DFT results

| Crystal | Symmetry | System | expt. | Functional | Formation enthalpy [eV atom⁻¹] |
|---|---|---|---|---|---|
| Ba2RuH6 | No. 225 | - | - | HSE06 hybrid DFT | -0.7 |
| CsCdAsS3 | Ama2 | - | - | r2SCAN meta-GGA | -0.8 |
| Nb3Mn6Fe2B4 | No. 71 | - | - | r2SCAN meta-GGA | -0.4 |
| Ta3O7F | Cmm2 | - | - | r2SCAN meta-GGA | -3.2 |
| LiSrP | P-6m2 | - | - | LAK | -1.0 |
| YFe2B2 | I4/mmm | - | - | DFT (PBE) | -0.5 |
| Fe4GaN5 | No. 82 | - | - | r2SCAN meta-GGA | -0.2 |
| Cs6FeCrS6 | No. 8 | - | - | r2SCAN meta-GGA | -1.2 |
| K2MnWO6 | No. 225 | - | - | r2SCAN meta-GGA | -2.2 |
| Zr4CdSi2 | No. 65 | - | - | r2SCAN meta-GGA | -0.4 |
| PbO | No. 64 | - | PbO (α, red, tetragonal, P4/nmm): formation enthalpy = -218.99 kJ/mol (298.15 K) | r²SCAN+rVV10 | -1.2 |
| PdCl2 | C2/m | - | PdCl2 (phase not stated): formation enthalpy = -41 kcal/mol, or -0.593 eV/atom (298 K) | HSE06+D3 | -0.6 |
| Ba2Ag6Al11 | No. 166 | - | - | r2SCAN meta-GGA | -0.2 |
| LiCN | No. 59 | - | LiCN (Pnma): formation enthalpy = -0.418 eV/atom | r2SCAN meta-GGA | -0.3 |
| CaNi2RhO6 | No. 5 | - | - | r2SCAN meta-GGA | -1.5 |
| EuNiIn2 | Cmcm | - | - | r2SCAN meta-GGA | -0.5 |
| Yb2VO4 | P21/c | - | - | r²SCAN+U | -3.2 |
| NaCuPt2O6 | No. 65 | - | - | r2SCAN meta-GGA | -0.9 |
| Sc2Cr4Al3C3 | No. 12 | without spin polarization | - | r2SCAN meta-GGA | -0.4 |
| K2PbO3 | No. 12 | - | - | r2SCAN meta-GGA | -1.4 |
| V3Re5B4 | No. 1 | without spin polarization | - | r2SCAN meta-GGA | -0.5 |
| Na3AlN2 | No. 72 | - | - | DFT (PBE) | -0.3 |
| CrNiP2 | No. 11 | - | - | r2SCAN meta-GGA | -0.5 |
| Th3ZrSb5 | No. 193 | - | - | r²SCAN+rVV10 | -1.0 |
| AgBa2WO6 | No. 12 | - | - | r2SCAN meta-GGA | -2.4 |
| Ti6Ni16Si7 | Fm-3m | - | - | r2SCAN meta-GGA | -0.7 |
| K2Lu2Bi2F | I4/mmm | - | - | r2SCAN meta-GGA | -1.3 |
| Gd2Pb | No. 194 | - | - | DFT (PBE) | -0.5 |
| RaBaFe2O5 | Immm | - | - | r2SCAN meta-GGA | -2.2 |
| HgCl | No. 43 | - | Hg2Cl2 (I4/mmm): formation enthalpy = -265.22 kJ/mol (298 K) | r²SCAN+rVV10 | -0.7 |
| ScPS4 | No. 2 | - | - | r²SCAN+rVV10 | -1.1 |
| LiMnPtGe | No. 216 | - | - | r2SCAN meta-GGA | -0.6 |